Simulation summary

* SiC (P63mc), Ni on Si's site at the Si core of the basal 30° Shockley partial, 4H polytype, Burgers vector 1/3⟨1-100⟩, line along ⟨11-20⟩, glide plane (0001), core structure: glide set, with its core atoms paired along the line, one defect per 12.3 Å of line: r²SCAN distance between Ni and its closest neighboring atom at the core, charge 0 1.85 Å, net atomic charge of Ni at the dislocation core from Löwdin population analysis, charge state 0 0.84 e, distance r from the core center, most stable site, charge state 0 0.3 Å, percentage excess in Voronoi volume, in the pristine core, at its preferred site in charge state 0 11.1 %
* aqueous [Al(C6H5O3)(H2O)4]²⁺, octahedral, singlet, ligand bound by 1 carbonyl O and 1 phenolic O; ligand, in any protonation state: maltolate: B3LYP-D4/C-PCM with no outer waters bond length from Al to the ligand's phenolic O 1.837 Å, bond length from Al to the ligand's carbonyl O 1.894 Å, minimum Al–O(H2O) bond distance 1.913 Å, longest Al–OH2 bond length 1.948 Å